DFT results

adsorbed Al(N(CH₃)₂)(CH₃)₂ on the mixed Al–Sc-terminated (111) facet of Al₃Sc by rev-vdW-DF2 -> ΔE_ZPE upon adsorption 0.04 eV, net atoms-in-molecules (AIM) charge of the adsorbate -0.43 e, work function shift on adsorption at 1 adsorbate per 1.16 nm² -0.47 eV, highest adsorbate normal-mode frequency (harmonic approximation) 3001 cm⁻¹
adsorbed AlH₂(acac) on the mixed Al/Ir-terminated IrAl(110) surface, acac: acetylacetonate by rev-vdW-DF2 (remark: a bond is so stretched that an adsorbate may be little more than its pieces) -> ΔE_ZPE upon adsorption 0.03 eV, net atoms-in-molecules (AIM) charge of the adsorbate 0.91 e, work function shift on adsorption at 1 adsorbate per 1.02 nm² -1.84 eV, highest adsorbate normal-mode frequency (harmonic approximation) 3120 cm⁻¹
WCl₃ adsorbate on the silicon-terminated (112) face of tetragonal-phase WSi₂ by rev-vdW-DF2 -> ΔE_ZPE upon adsorption 0.02 eV, net atoms-in-molecules (AIM) charge of the adsorbate -1.37 e, work function shift on adsorption at 1 adsorbate per 1.24 nm² 0.57 eV, highest adsorbate normal-mode frequency (harmonic approximation) 297 cm⁻¹
CF₃CHCHC(CF₃)O on Al-terminated θ-CuAl₂(001) by rev-vdW-DF2 -> ΔE_ZPE upon adsorption -0.02 eV, net atoms-in-molecules (AIM) charge of the adsorbate -2.92 e, work function shift on adsorption at 1 adsorbate per 1.83 nm² 0.77 eV, highest adsorbate normal-mode frequency (harmonic approximation) 2967 cm⁻¹
TiBr₄ adsorbate on (021)-oriented C49 TiSi₂ terminated by its Si plane (lattice constants a < c < b) by rev-vdW-DF2 (remark: some starts fell apart, so it may be short-lived) -> ΔE_ZPE upon adsorption 0.01 eV, net atoms-in-molecules (AIM) charge of the adsorbate -0.14 e, work function shift on adsorption at 1 adsorbate per 1.36 nm² 0.12 eV, highest adsorbate normal-mode frequency (harmonic approximation) 371 cm⁻¹
SiH₂Cl₂(ads) on NiSi(111) with Ni/Si termination by rev-vdW-DF2 -> ΔE_ZPE upon adsorption 0.01 eV, net atoms-in-molecules (AIM) charge of the adsorbate -0.04 e, work function shift on adsorption at 1 adsorbate per 1.16 nm² -0.32 eV, highest adsorbate normal-mode frequency (harmonic approximation) 2213 cm⁻¹
SiHF3 adsorbed on Si-terminated Mo5Si3(110) by rev-vdW-DF2 (remark: some starts fell apart, so it may be short-lived) -> ΔE_ZPE upon adsorption 0.01 eV, net atoms-in-molecules (AIM) charge of the adsorbate -0.06 e, work function shift on adsorption at 1 adsorbate per 1.01 nm² 0.21 eV, highest adsorbate normal-mode frequency (harmonic approximation) 2277 cm⁻¹
surface-bound SiH₃CH₂CHCH₂ on silicon-terminated CoSi₂(111) by rev-vdW-DF2 -> ΔE_ZPE upon adsorption 0.02 eV, net atoms-in-molecules (AIM) charge of the adsorbate -0.53 e, work function shift on adsorption at 1 adsorbate per 1.12 nm² -0.58 eV, highest adsorbate normal-mode frequency (harmonic approximation) 3009 cm⁻¹
atomic Br adsorbed on Al-terminated Al3Ti(110) by rev-vdW-DF2 -> ΔE_ZPE upon adsorption 0.02 eV, net atoms-in-molecules (AIM) charge of the adsorbate -0.81 e, work function shift on adsorption at 1 adsorbate per 1.4 nm² 0.15 eV, highest adsorbate normal-mode frequency (harmonic approximation) 140 cm⁻¹
atomic I adsorbed on Mo/Si-terminated tetragonal MoSi2(110) by rev-vdW-DF2 -> ΔE_ZPE upon adsorption 0.01 eV, net atoms-in-molecules (AIM) charge of the adsorbate -0.43 e, work function shift on adsorption at 1 adsorbate per 1.25 nm² 0.43 eV, highest adsorbate normal-mode frequency (harmonic approximation) 121 cm⁻¹
HN(CH₃)₂ adsorbed on the Mo/N-terminated (001) surface of β-Mo₂N by rev-vdW-DF2 -> ΔE_ZPE upon adsorption 0.07 eV, net atoms-in-molecules (AIM) charge of the adsorbate 0.01 e, work function shift on adsorption at 1 adsorbate per 1.08 nm² -0.74 eV, highest adsorbate normal-mode frequency (harmonic approximation) 3283 cm⁻¹
SiH₃I* on the Si-terminated RhSi(011) surface (MnP structure type, axes b < a < c) by rev-vdW-DF2 (remark: a pose with a barely broken bond is lower; some starts fell apart, so it may be short-lived) -> ΔE_ZPE upon adsorption -0.03 eV, net atoms-in-molecules (AIM) charge of the adsorbate -0.04 e, work function shift on adsorption at 1 adsorbate per 1.58 nm² -0.17 eV, highest adsorbate normal-mode frequency (harmonic approximation) 2148 cm⁻¹
Ti(C₆H₆)₂ adsorbed on Al-terminated γ-TiAl(110) by rev-vdW-DF2 -> ΔE_ZPE upon adsorption 0.03 eV, net atoms-in-molecules (AIM) charge of the adsorbate 0.07 e, work function shift on adsorption at 1 adsorbate per 1.83 nm² -0.61 eV, highest adsorbate normal-mode frequency (harmonic approximation) 3126 cm⁻¹
BF₃ adsorbed on the Ir(211) surface by rev-vdW-DF2 -> ΔE_ZPE upon adsorption 0.01 eV, net atoms-in-molecules (AIM) charge of the adsorbate -0.06 e, work function shift on adsorption at 1 adsorbate per 1.09 nm² -0.08 eV, highest adsorbate normal-mode frequency (harmonic approximation) 1399 cm⁻¹
Al/Co-terminated CoAl(110) with adsorbed cyclo-CH(CH₂CH₃)CH₂CH₂CH₂CH₂ by rev-vdW-DF2 -> ΔE_ZPE upon adsorption -0.07 eV, net atoms-in-molecules (AIM) charge of the adsorbate -0.07 e, work function shift on adsorption at 1 adsorbate per 0.91 nm² -0.79 eV, highest adsorbate normal-mode frequency (harmonic approximation) 3006 cm⁻¹
SiH3CH3 adsorbed on Si-terminated PtSi(011) (axes b < a < c) by rev-vdW-DF2 -> ΔE_ZPE upon adsorption 0.01 eV, net atoms-in-molecules (AIM) charge of the adsorbate -0.03 e, work function shift on adsorption at 1 adsorbate per 1.58 nm² -0.05 eV, highest adsorbate normal-mode frequency (harmonic approximation) 3020 cm⁻¹
SiH₃Br adsorbed on the Mo(110) surface by rev-vdW-DF2 (remark: some starts fell apart, so it may be short-lived) -> ΔE_ZPE upon adsorption -0.07 eV, net atoms-in-molecules (AIM) charge of the adsorbate -0.71 e, work function shift on adsorption at 1 adsorbate per 1.12 nm² 0.14 eV, highest adsorbate normal-mode frequency (harmonic approximation) 1558 cm⁻¹
CH₃CH₂CH₃ adsorbed on the Rh(211) surface by rev-vdW-DF2 -> ΔE_ZPE upon adsorption -0.02 eV, net atoms-in-molecules (AIM) charge of the adsorbate 0.06 e, work function shift on adsorption at 1 adsorbate per 1.07 nm² -0.79 eV, highest adsorbate normal-mode frequency (harmonic approximation) 3002 cm⁻¹
CH₃C(CH₂)CH₃ adsorbed on the W(110) surface by rev-vdW-DF2 -> ΔE_ZPE upon adsorption -0.07 eV, net atoms-in-molecules (AIM) charge of the adsorbate -0.74 e, work function shift on adsorption at 1 adsorbate per 1.14 nm² -0.57 eV, highest adsorbate normal-mode frequency (harmonic approximation) 3004 cm⁻¹
surface-bound NO on aluminum-terminated RuAl(100) by rev-vdW-DF2 -> ΔE_ZPE upon adsorption 0.04 eV, net atoms-in-molecules (AIM) charge of the adsorbate -2.38 e, work function shift on adsorption at 1 adsorbate per 1.07 nm² 0.41 eV, highest adsorbate normal-mode frequency (harmonic approximation) 627 cm⁻¹
single-atom Zn adsorbate on the Ru(0001) facet by rev-vdW-DF2 -> ΔE_ZPE upon adsorption 0.02 eV, net atoms-in-molecules (AIM) charge of the adsorbate 0.21 e, work function shift on adsorption at 1 adsorbate per 1.02 nm² -0.40 eV, highest adsorbate normal-mode frequency (harmonic approximation) 167 cm⁻¹
HfCl₄(ads) on HfN(100) with Hf/N termination by rev-vdW-DF2 (remark: the program warned about an electronic state) -> ΔE_ZPE upon adsorption 0.03 eV, net atoms-in-molecules (AIM) charge of the adsorbate -0.95 e, work function shift on adsorption at 1 adsorbate per 1.03 nm² 0.70 eV, highest adsorbate normal-mode frequency (harmonic approximation) 286 cm⁻¹
N₂H₄ adsorbed on the Cu(111) surface by rev-vdW-DF2 -> ΔE_ZPE upon adsorption 0.06 eV, net atoms-in-molecules (AIM) charge of the adsorbate 0.11 e, work function shift on adsorption at 1 adsorbate per 0.9 nm² -0.51 eV, highest adsorbate normal-mode frequency (harmonic approximation) 3398 cm⁻¹
CO₂ adsorbate on Ru/Si-terminated RuSi(110) in the CsCl structure by rev-vdW-DF2 -> ΔE_ZPE upon adsorption 0.01 eV, net atoms-in-molecules (AIM) charge of the adsorbate -0.05 e, work function shift on adsorption at 1 adsorbate per 0.97 nm² -0.08 eV, highest adsorbate normal-mode frequency (harmonic approximation) 2325 cm⁻¹